Task: estimate the r2SCAN+rVV10 result for the reaction Si-O + HCl → Si-Cl + H-O of one molecule with one Si-O bond in borosilicate glass with four B to 15 Si (modelled as Si30B8O72) (at one 1.62 Å bond picked as typical, with the attacked Si bonded to 4 O, and the leaving O to 2 Si at an angle of 130° to the bond) (remark: this method missed its lab check on reaction energies; the glass is a bond-switching model).
Answer: reaction energy (from the free gas and the empty glass, negative if favourable) 0.73 eV

Task: estimate the RPBE//rev-vdW-DF2 result for the reaction Ru(cymene)(chd)* + O* → Ru(cymene)* + cyclo[CH(O)CH2CH2CHCHCH]* on Ru(10-11) (chd: 1,3-cyclohexadiene, cymene: p-cymene) (remark: this method puts whole depositions too far uphill).
Answer: reaction energy (each species adsorbed separately) -2.26 eV

Q: What does PBE0-D3(BJ) on r2SCAN+rVV10 geometries give for the reaction Si-O + HCl → Si-Cl + H-O of one molecule with one Si-O bond in Al2SiO5 in the amorphous state (at one 1.6 Å bond of the attacked SiO4 unit, selected for low transition-state energy, the leaving O bridging 1 Si and 1 Al at an angle of 115°) (remark: the same calculation in r2SCAN+rVV10 missed its lab check on reaction energies; a learned potential made the glass; other bonds change too; the search is unsure in glasses with a metal; the molecule falls apart with no barrier; the attacked bond doesn't fully break)?
A: The reaction energy (from the free gas and the empty glass, negative if favourable) is 0.34 eV.

Task: estimate the r2SCAN on r2SCAN+rVV10 geometries result for the reaction Si-O + HBr → Si-Br + H-O of one molecule with one Si-O bond in amorphous Hf2Si2O5N2 (mean over 3 typical bonds) (remark: the same calculation in r2SCAN+rVV10 missed its lab check on reaction energies; a learned potential made the glass; the search is unsure in glasses with a metal; many such bonds gave no path; at some sites the attacked bond doesn't fully break).
Answer: reaction energy (from the free gas and the empty glass, negative if favourable) 1.40 eV

Task: estimate the RPBE//rev-vdW-DF2 result for the surface reaction ZrCl3* → ZrCl2* + Cl* on aluminum-terminated D023-ZrAl3(110) (remark: this method puts whole depositions too far uphill).
Answer: reaction energy (each species adsorbed separately) -0.35 eV

Task: estimate the rev-vdW-DF2//r2SCAN+rVV10 result for the etch step (*N)2SiF2 + HCl(g) → (*N)SiClF2 + *NH (HCl breaking the Si-N back bond; once the site has reacted with 1 HF; the site also has a dative bond to *NH2) on β-Si3N4(0001) surface with 6.0 F atoms and 6.0 NH groups per nm² (1.50 nm² slab model) (remark: not checked against measurements; other bonds change too).
Answer: reaction energy (from the separated reactants to the product) -0.92 eV and reaction energy (from the separated reactants to the product, at the best site found) -0.97 eV

Q: What does rev-vdW-DF2 give for SiH2Cl2* dissociation to SiH2Cl* + Cl* on the (10-12) face of Si-terminated NbSi2 carrying 7.8 CH3 per nm² (lateral cell area: 1.53 nm²) (remark: not checked against measurements; the surface itself rearranges; it may split as it lands; the layer rearranges into a higher form than its reference, and a lower one may exist; may include a further rebuilding of the surface)?
A: The reaction energy (each species adsorbed separately) is -0.42 eV.

Q: What does rev-vdW-DF2 give for the elementary step Hf(CH3O)(CH3)(ad) → Hf(CH3)(ad) + CH3O(ad) on HfSi(210) terminated by Si atoms (axis order b < c < a) (remark: this method puts whole depositions too far uphill)?
A: The reaction energy (each species adsorbed separately) is 1.01 eV.

Q: What does rev-vdW-DF2 give for CHCHNH(ads) → CHCHN(ads) + H(ads) on Al-terminated NiAl(100) (remark: not checked against measurements)?
A: The reaction energy (each species adsorbed separately) is -0.20 eV.

Task: estimate the optB88-vdW//rev-vdW-DF2 result for SiH3SiH* dissociation to SiH3* and SiH* on the Si termination of ZrSi2(021) (c < a < b setting) (remark: not checked against measurements; a bond is so stretched that an adsorbate may be little more than its pieces).
Answer: reaction energy (each species adsorbed separately) -0.69 eV

Task: estimate the rev-vdW-DF2 result for the reaction SiH3CH3* → SiH2CH3* + H* on Ru/Si-terminated CsCl-type RuSi(110) precovered with 7.2 Cl per nm² (0.97 nm² cell) (remark: not checked against measurements; the layer rearranges into a higher form than its reference, and a lower one may exist; the surface itself rearranges).
Answer: reaction energy (each species adsorbed separately) 0.10 eV

Q: What does optB88-vdW//rev-vdW-DF2 give for transfer of one H atom from adsorbed cyclo[CH2CH2CH2CH2CH] to the surface, giving cyclo[CH2CH2CH2CHCH]*, on the aluminum-terminated (10-11) facet of Ni2Al3 (remark: not checked against measurements)?
A: The reaction energy (each species adsorbed separately) is -0.31 eV.

Task: estimate the ωB97M-V//r2SCAN+rVV10 result for the etch step (*O)SiF3 + HF(g) + HF(g) → *OH + HF(g) + SiF4(g) (HF breaking the last Si-O back bond, with a second HF as the proton's relay; once the site has reacted with 1 HF) on α-quartz SiO2(0001) with 9.7 geminal OH groups per nm² (A = 1.44 nm² per surface cell) (remark: not checked against measurements; other bonds change too).
Answer: reaction energy (from the separated reactants to the separated products) -0.17 eV, reaction energy (from the separated reactants to the adsorbed products, before desorption) -0.43 eV and desorption energy of both gaseous products 0.25 eV

Q: What does rev-vdW-DF2 give for the reaction W(C6H6)* + O* → W* + cyclo[CH(O)CHCHCHCHCH]* on W(110) (remark: this method puts whole depositions too far uphill; an adsorbate's ring lies on the surface, and has nearly left its metal)?
A: The reaction energy (each species adsorbed separately) is 1.80 eV.

Task: estimate the r2SCAN+rVV10//rev-vdW-DF2 result for the reaction H2* + Cl* → HCl* + H* on Si-terminated tetragonal MoSi2(112) precovered with 8.1 Cl per nm² (lateral cell area: 1.24 nm²) (remark: not checked against measurements; the surface itself rearranges; the layer rearranges into a lower form than its reference; the layer has a lower arrangement that the search missed; may include a further rebuilding of the surface).
Answer: reaction energy (each species adsorbed separately) -0.11 eV

Task: estimate the r2SCAN+rVV10//rev-vdW-DF2 result for the reaction TaCp(NH)* → Ta(Cp)* + NH* on N-terminated ε-TaN(10-11) (remark: this method puts whole depositions too far uphill).
Answer: reaction energy (each species adsorbed separately) 0.02 eV

Q: What does optB88-vdW//rev-vdW-DF2 give for the reaction Ti(N(CH3)2)2Cl2* + SiH3* → Ti(N(CH3)2)2Cl* + SiH3Cl* on Si/Ti-terminated C54-TiSi2(131) (axes a < b < c) (remark: this method puts whole depositions too far uphill)?
A: The reaction energy (each species adsorbed separately) is 0.13 eV.

Q: What does rev-vdW-DF2 give for transfer of CH2CHCHCH from adsorbed Rh(CH2CHCHCH) to the Rh(100) surface, leaving a Rh adatom (remark: this method puts whole depositions too far uphill)?
A: The reaction energy (each species adsorbed separately) is -0.07 eV.

Q: What does r2SCAN+rVV10 give for the reaction O-H* + O-Zr(C5H5)(NMe2)2* → (O)2Zr(C5H5)(NMe2)* + HNMe2 (later ligand exchange; following O-H* + ZrCp(NMe2)3 → O-Zr(C5H5)(NMe2)2* + HNMe2; the grafted Zr is bonded to two O and one OH of the surface) on hydroxylated monoclinic ZrO2 (001) with a bridging OH density of 7.5 nm⁻² (lateral cell size 1.07 nm²) (remark: not checked against measurements)?
A: The reaction energy (to the separated products) is 0.26 eV, the reaction energy (to the separated products, at the best site found) is 0.15 eV, the reaction energy (to the adsorbed products, before desorption) is -1.12 eV and the desorption energy of the gaseous product is 1.38 eV.

Q: What does HSE06-D3(BJ)//r2SCAN+rVV10 with a CCSD(T) cluster correction give for the etch step H(g) → H (on the site's own Ge), with the surface's Ge-Ge parted (the first reaction of H• near the Ge-Ge back bond of (*Ge)(*GeF)GeF2; once the site has reacted with 1 F2) on (110) surface of germanium with one F atop every top-layer Ge atom (A = 1.36 nm² per surface cell) (remark: not checked against measurements)?
A: The reaction energy (from the separated reactants to the product) is -1.40 eV.

Q: What does r2SCAN+rVV10//rev-vdW-DF2 give for SiH2I2(ads) → SiHI2(ads) + H(ads) on acac-precovered (1.9 nm⁻²) Ni/Si-terminated NiSi(111) (1.54 nm² cell, acac: acetylacetonate) (remark: not checked against measurements)?
A: The reaction energy (each species adsorbed separately) is -1.26 eV.

Q: What does PBE0-D3(BJ) on r2SCAN+rVV10 geometries give for the reaction Ge-Se + CH3OH → Ge-OCH3 + H-Se of one molecule with one Ge-Se bond in GeSe in the amorphous state (for cleavage of one representative 2.4 Å bond between the attacked Ge, bound to 2 Se and 2 Ge, and the leaving Se, bridging 2 Ge at 96°) (remark: the same calculation in r2SCAN+rVV10 missed its lab check on reaction energies; a learned potential made the glass; the search may have missed a lower form)?
A: The reaction energy (from the free gas and the empty glass, negative if favourable) is 1.35 eV.

Q: What does r2SCAN+rVV10//rev-vdW-DF2 give for SiHF2(a) → SiHF(a) + F(a) on CoSi2(110)-Co/Si (remark: not checked against measurements)?
A: The reaction energy (each species adsorbed separately) is 0.43 eV.

Task: estimate the r2SCAN+rVV10 result for the reaction Si-N + CH3OH → Si-OCH3 + H-N of one molecule with one Si-N bond in H-containing amorphous SiBCN (8 at.% H, simulated as Si28B24N54C8H10) (a single typical 1.75 Å bond between the attacked Si (bound to 4 N) and the leaving N (bound to 3 Si, angles to the bond 99° and 125°)) (remark: this method missed its lab check on reaction energies; the glass is a bond-switching model; other bonds change too; this glass's gap and easiest reactions may be those of defects; the attacked bond doesn't fully break).
Answer: reaction energy (from the free gas and the empty glass, negative if favourable) 2.71 eV

Task: estimate the rev-vdW-DF2 result for *CH2CC(O)O → *CHCC(O)O + *H over Ir(100) (remark: not checked against measurements).
Answer: reaction energy (each species adsorbed separately) -0.19 eV

Q: What does rev-vdW-DF2 on r2SCAN+rVV10 geometries give for the reaction Ga-O + HBr → Ga-Br + H-O of one molecule with one Ga-O bond in Ga2O3 in the amorphous state (a single typical 1.84 Å bond between the attacked Ga (bound to 4 O) and the leaving O (bound to 3 Ga, angles to the bond 114° and 114°)) (remark: the same calculation in r2SCAN+rVV10 missed its lab check on reaction energies; a learned potential made the glass; other bonds change too; the search is unsure in glasses with a metal; the molecule falls apart with no barrier; the attacked bond doesn't fully break; includes a lasting rearrangement of the glass)?
A: The reaction energy (from the free gas and the empty glass, negative if favourable) is 1.44 eV.

Q: What does r2SCAN on r2SCAN+rVV10 geometries give for the reaction Si-H + H2 → Si-H + H2 of one molecule with one Si-H bond in non-crystalline SiCN hydrogenated to 21 at.% H (cell formula Si46N32C26H28) (lowest among the bonds of this kind examined) (remark: the same calculation in r2SCAN+rVV10 missed its lab check on reaction energies; the glass is a bond-switching model; this glass's gap and easiest reactions may be those of defects; an exchange, so it measures only a rearrangement of the glass)?
A: The reaction energy (from the free gas and the empty glass, with the by-product removed to the gas, negative if favourable) is 0.00 eV.

Task: estimate the optB88-vdW//rev-vdW-DF2 result for *SiHF3 → *SiF3 + *H over Pt(111) (remark: not checked against measurements).
Answer: reaction energy (each species adsorbed separately) -1.36 eV

Task: estimate the rev-vdW-DF2//r2SCAN+rVV10 result for the ligand transfer Cl* + H(Me2amd) → Me2amd* + HCl (Me2amd = N,N'-dimethylacetamidinate), which hands Me2amd to a top Hf atom (originally bonded to 4 O and 3 Cl) on chlorinated m-HfO2(-111) with 9.2 Cl/nm² (A = 1.31 nm² per surface cell) (remark: not checked against measurements; a far lower form of the product probably exists; a surface atom is also pulled from its site; includes the strain of a crowded layer; the product has a lower form).
Answer: reaction energy (from the separated reactants to the separated products) 1.32 eV

Task: estimate the rev-vdW-DF2 result for the reaction MoCl5* + SiI3* → MoCl4* + SiClI3* on Si-terminated Mo5Si3(110) (remark: this method puts whole depositions too far uphill; a bond is so stretched that an adsorbate may be little more than its pieces).
Answer: reaction energy (each species adsorbed separately) -0.81 eV

Task: estimate the RPBE//r2SCAN+rVV10 result for the etch step *InCl + HCl(g) → *InCl-Cl + H (on 1 As) (HCl splitting its H-Cl bond; once the site has reacted with 1 HCl) on unpassivated In0.5Ga0.5As(110) surface (1.46 nm² slab model) (remark: not checked against measurements; other bonds change too; the alloy is an ordered stand-in; the product isn't quite the equation's).
Answer: reaction energy (from the separated reactants to the product) -0.45 eV

Task: estimate the rev-vdW-DF2//r2SCAN+rVV10 result for the reaction OH* + HCOOH → O2CH* + H2O (surface group's replacement) on hydroxylated bixbyite In2O3(111) with 3.4 bridging OH/nm² (lateral cell area of 1.78 nm²) (remark: not checked against measurements).
Answer: reaction energy (from the separated reactants to the separated products, at the best site found) -0.78 eV